{"formula": "HfZrO4 (HZO)", "sg": "Pc, No. 7", "case": "Ag substituting for Hf (Ag_Hf), polar orthorhombic phase, Hf and Zr in alternate (001) planes, charge +1, spin 1, about C1 symmetry, nucleus: O with 2 Zr at 2.18 to 2.27 Å, 1 Hf at 2.24 Å, 1 O at 2.35 Å and 1 Ag at 2.52 Å, with the most spin", "xc": "HSE06 hybrid DFT", "remark": "a lower, rearranged state exists", "p-orbital spin population in the atom's PAW sphere [electrons]": 0.615}
{"formula": "low quartz (silica)", "case": "Zr–O defect pair (Zr_Si–O_i), charge +1, spin 1/2, about C1 symmetry, nucleus: O with 1 O at 1.31 Å and 1 Si at 1.71 Å, 1.31 Å from the atom with the most spin", "xc": "HSE06 hybrid DFT", "p-orbital spin population in the atom's PAW sphere [electrons]": 0.263}
{"formula": "monoclinic zirconium dioxide", "case": "Ge–Ge defect pair (Ge_Zr–Ge_Zr), charge -1, spin 1/2, about C1 symmetry, nucleus: O with 3 Zr at 2.13 to 2.18 Å, 2.54 Å from the atom with the most spin", "xc": "HSE06 hybrid DFT", "remark": "this charge is never the stable one", "p-orbital spin population in the atom's PAW sphere [electrons]": 0.065}
{"formula": "m-hafnia", "case": "Ta–H defect pair (Ta_Hf–H_i), charge -1, spin 1/2, about C1 symmetry, nucleus: O with 2 Hf at 2.02 to 2.12 Å and 1 Ta at 2.07 Å, 2.07 Å from the atom with the most spin", "xc": "HSE06 hybrid DFT", "p-orbital spin population in the atom's PAW sphere [electrons]": 0.002}
{"formula": "ZrSiO4", "sg": "I41/amd", "case": "F on O's site, charge 0, spin 1/2, about Cs symmetry, nucleus: O with 1 Si at 1.62 Å and 2 Zr at 2.12 to 2.19 Å, 2.12 Å from the atom with the most spin", "xc": "HSE06 hybrid DFT", "remark": "this charge is never the stable one", "p-orbital spin population in the atom's PAW sphere [electrons]": 0.001}
{"formula": "theta-aluminum oxide", "case": "F–N defect pair (F_O–N_O), charge +1, spin 1/2, on the O site with 3 Al at a mean 1.83 Å and the O site with 3 Al at a mean 1.79 Å, about C1 symmetry, nucleus: N with 3 Al at 1.83 to 1.88 Å, part of the defect and with the most spin", "xc": "HSE06 hybrid DFT", "p-orbital spin population in the atom's PAW sphere [electrons]": 0.547}
{"formula": "wurtzite aluminum nitride", "case": "Zr–vacancy defect pair (Zr_Al–V_Al), charge +1, spin 3/2, about Cs symmetry, nucleus: N with 3 Al at 1.89 to 1.94 Å and 1 Zr at 2.93 Å, 3.55 Å from the atom with the most spin", "xc": "HSE06 hybrid DFT", "remark": "the ground state is unsure", "p-orbital spin population in the atom's PAW sphere [electrons]": 0.511}
{"formula": "hexagonal gallium nitride", "case": "As–Sc defect pair (As_N–Sc_Ga), charge +2, spin 1, about Cs symmetry, nucleus: N with 4 Ga at 1.91 to 1.97 Å, 3.24 Å from the atom with the most spin, mean of 2 alike", "xc": "HSE06 hybrid DFT", "p-orbital spin population in the atom's PAW sphere [electrons]": 0.070}
{"formula": "beta-Ga2O3", "sg": "C2/m", "case": "Fe on Ga's site next to Hf on Ga's site, charge +1, spin 5/2, on the Ga site with 6 O at a mean 2.00 Å and the Ga site with 6 O at a mean 2.00 Å, about C1 symmetry, nucleus: O with 1 Ga at 1.85 Å, 1 Fe at 2.01 Å and 1 Hf at 2.01 Å, 2.01 Å from the atom with the most spin", "xc": "HSE06 hybrid DFT", "p-orbital spin population in the atom's PAW sphere [electrons]": 0.079}
{"formula": "h-boron nitride", "sg": "P63/mmc, No. 194", "case": "B–H defect pair (B_N–H_i), at the measured lattice, charge 0, spin 1/2, about Cs symmetry, nucleus: N with 3 B at 1.43 to 1.46 Å, 2.66 Å from the atom with the most spin, mean of 2 alike", "xc": "HSE06 hybrid DFT", "p-orbital spin population in the atom's PAW sphere [electrons]": 0.013}
{"formula": "argutite (germania)", "case": "Al–Al defect pair (Al_Ge–Al_Ge), charge -1, spin 1/2, about Cs symmetry, nucleus: O with 2 Ge at 1.85 to 1.88 Å and 1 Al at 1.88 Å, 2.65 Å from the atom with the most spin, mean of 2 alike", "xc": "HSE06 hybrid DFT", "p-orbital spin population in the atom's PAW sphere [electrons]": 0.021}
{"formula": "bixbyite indium(III) oxide", "case": "Ge–Mg defect pair (Ge_In–Mg_In), charge +1, spin 1/2, on the In site with 6 O at a mean 2.18 Å and the In site with 6 O at a mean 2.19 Å, about C1 symmetry, nucleus: O with 1 Mg at 2.12 Å and 2 In at 2.29 to 2.32 Å, with the most spin", "xc": "HSE06 hybrid DFT", "remark": "a lower, rearranged state exists", "p-orbital spin population in the atom's PAW sphere [electrons]": 0.627}